Calculated properties

At the RPBE level, the point defect P$_{Ir}$ in fcc iridium (remark: the same calculation in PBEsol missed its lab check) shows a V$_{rel}$ of 0.1 Å³, a rate of change of formation energy with (111) in-plane biaxial tensile strain of -3 meV/%, a rate of change of the formation energy with uniaxial-stress tensile strain along [100], lowest value over orientations of -24 meV/% and a strain derivative of the defect formation energy for uniaxial stress along [100] (tensile strain positive), maximum over defect orientations of 11 meV/%.
According to r²SCAN, the Σ3 (111)[1-10] symmetric tilt CSL boundary in CsCl-type NiAl with Ni substituted by Mo (most stable site, solute coverage of 1 atom per 0.57 nm²) has a closest Mo-Al separation at the solute atom of 2.55 Å, a closest Mo-Ni separation at the solute atom of 2.76 Å, a net atomic charge of the Mo solute (Bader) of -2.24 e, a Hirshfeld magnetic moment on the Mo solute atom of 0.00 Bohr magnetons and a volume of the Voronoi polyhedron around the Mo solute of 12.7 Å³.
According to harmonic transition-state theory on optB88-vdW//rev-vdW-DF2, the reaction Ti(CH3CH(CH2)CH3)(CH3)Cl2* + H* → Ti(CH3)Cl2* + CH3CH(CH3)CH3* on Al-terminated Al3Ti(110) (remark: the same calculation in rev-vdW-DF2 missed its lab check on barriers) has a common logarithm of the rate constant of the forward reaction in s⁻¹ per site, at 200 °C and unit coverages of 4.3, a common logarithm of the rate constant of the forward reaction in s⁻¹ per site, at 300 °C and unit coverages of 5.9, a common logarithm of the rate constant of the forward reaction in s⁻¹ per site, at 400 °C and unit coverages of 7.0 and a log10(k$_{rev}$/s⁻¹) at 300 °C, per site at unit coverages of 1.7.
At the HSE06 ΔSCF on r2SCAN+rVV10 geometries level, an N atom (bonded to 2 C and Si, and to Al of the surface; one of 2 alike) of intact adsorbed SiMe2(NMe2)2 on clean (10-10)-oriented AlN surface (at a coverage of 1.08/nm²) (remark: its lab check passed, but had no case like this; at best metastable, as a reacted form is lower) shows a N 1s BE (vs. E$_{vac}$ of the adsorbate-free surface, one-point calibration to experiment) of 405.50 eV and a N 1s chemical shift referenced to the substrate's own N 1s line of 4.38 eV.
According to r2SCAN+rVV10, manganese-doped o-HfO$_{2}$ (Pbcn), dopant content 3.12% of cation sites, compensating oxygen-vacancy content 1.56% of oxygen sites (cell and ions relaxed to zero stress, single Hf$_{31}$MnO$_{63}$ SQS cell) (remark: not checked against measurements) has an energy referenced to the polar Pca21 structure of 80.9 meV per formula unit.
According to optB88-vdW//rev-vdW-DF2, the (011) surface of Rh2Si in Pnma (outer planes as cut: Rh2/Rh2/Rh2/Rh2 at depths of 0.0/0.9/1.3/2.2 Å, axes: 5.5 × 3.9 × 7.4 Å) (remark: not checked against measurements) has a work function φ of 4.73 eV.
At the r²SCAN level, the 12 O atoms (those within 4 Å of the defect) at interstitial H (charge -1; as H on metal; nearest metals Zn at 1.6 Å, In at 1.9 Å, Zn at 2.6 Å, Ga at 3.0 Å and In at 3.3 Å) in InGaZnO$_{4}$ in the amorphous state (remark: not checked against measurements; a learned potential made the glass; usually not the lowest form at this charge; without the cell's charged background, about 0.2 eV higher per unit of positive charge) shows an average O 1s XPS binding-energy shift (initial-state approximation, referenced to the same atoms without the defect) of -0.08 eV.
According to transition-state theory on r2SCAN+rVV10, the reaction Ru(dmbd)(CO)3 → C9H9O3Ru* + H* (by C-H scission; Ru(dmbd)(CO)3 = tricarbonyl(2,3-dimethylbutadiene)ruthenium) at a full inhibitor layer of trimethoxy(propyl)silane (bound by Si(nPr)(OMe)3 → SiC6H15O3* + ½ H2; 1.9 per nm²) on bare Ru(0001) (1.57 nm² cell, gas at 10 Pa) (remark: not checked against measurements; an unconfirmed saddle; the inhibitors move aside, over an unknown barrier; with estimated vibrations) has an Arrhenius activation energy of the reaction from the adsorbed state at 250 °C of 1.40 eV, a base-10 logarithm of the Arrhenius A factor for reaction from the adsorbed precursor state in s⁻¹ at 250 °C of 11.7, a log10 k$_{fwd}$ (k$_{fwd}$ in s⁻¹, adsorbed reactant) at 250 °C of -1.7, a log10 of the reverse rate constant in s⁻¹ at 250 °C of 5.1 and a log10 of the probability of reaction per gas-surface collision at 250 °C of -15.8.